DFT results

Calculations on a P antisite on the Se site in CuAl3P2Se2 (P-4m2) (in the growth limit that most favours this defect) with r2SCAN with HSE06 band edges yield a midgap formation energy of 0.57 eV.
Calculations on Cu2InAlTe4 (I-4) with r2SCAN+rVV10 with HSE06 band edges yield a p-type pinning level above the valence band edge of -0.28 eV and an n-type pinning energy below the conduction band minimum of 0.82 eV.
With DFT (r2SCAN), we obtain for the (100) surface plane of ordered Sn0.5Si0.5F3 (Fm-3m) (F termination above SnSiF4) an energy of filled surface states above the top of the valence band of 0.31 eV and a mean in-plane tensile surface stress of 0.8 N/m.
Calculations on a Sr atom occupying a Rb lattice site in Rb3PdH5 (P4/mbm) (Wyckoff position 4h (0.18, 0.68, 0.5)) with r2SCAN with HSE06 band edges (remark: further charges may be stable) yield a N_unpaired (q = +1) of 0.00 and a N_unpaired (q = 0) of 1.
Calculations on the (010) surface plane of Cd2OS (Cm) (Cd2OS termination above Cd2OS, from the bulk band edges) with hybrid DFT (HSE06) yield an EA of 5.19 eV.
With r2SCAN with HSE06 band edges, we obtain for S on Al's site in Al5As3S3 (Pmm2) (site 1a at 0 0 0) a N_unpaired (q = +1) of 0.00, a N_unpaired (q = 0) of 1, a N_unpaired (q = -1) of 0.00 and a N_unpaired (q = -3) of 0.00.
With DFT (r2SCAN), we obtain for a configurationally random alloy of V2.5Mn2.5SiB2 (I4/mcm) a mean abs. μ_spin in V spheres of 0.32 μ_B, a mean abs. μ_spin in Mn spheres of 2.18 μ_B, a mean abs. μ_spin in Si spheres of 0.06 μ_B and a mean abs. μ_spin in B spheres of 0.07 μ_B.
With r2SCAN+rVV10, we obtain for LaSbOTe2 (P4/nmm) an exfoliation energy (E_exf) of 28.7 meV/Å², a per-atom exfoliation energy of 52 meV per atom, a monolayer work function of 4.83 eV, a layer thickness between outermost atomic planes of 12.45 angstrom and a single-layer strain on separation from the parent crystal of -0.2 %.
With r2SCAN+rVV10 with HSE06 band edges, we obtain for interstitial H in InSiSe3 (P-31m) (in the growth that favours it most) a defect formation energy ΔHD,q (q = +1, EF = EV) of 0.31 eV and a defect formation energy ΔHD,q (q = -1, EF = EV) of 3.04 eV.
With DFT (r2SCAN), we obtain for the (110) surface plane of CoIr4 (I4/m) (Ir termination above Ir and Ir) a work function of 4.95 eV.
With DD-RSH-CAM, we obtain for interstitial Bi in SrBi2O6 (P-31m) an E(3+/2+) - E_VBM of 3.02 eV, an E_CBM - E(3+/2+) of 1.05 eV, an E(2+/+) - E_VBM of 3.08 eV, an E_CBM - E(2+/+) of 0.99 eV, an E(+/0) - E_VBM of 4.02 eV and an E_CBM - E(+/0) of 0.05 eV.
Calculations on a Cd vacancy in Mg2CdO3 (P-3m1) with hybrid DFT (HSE06) (remark: further charges may be stable) yield an E(2+/-) - E_VBM of 0.68 eV, an E_CBM - E(2+/-) of 2.96 eV, an E(-/2-) - E_VBM of 0.77 eV and an E_CBM - E(-/2-) of 2.87 eV.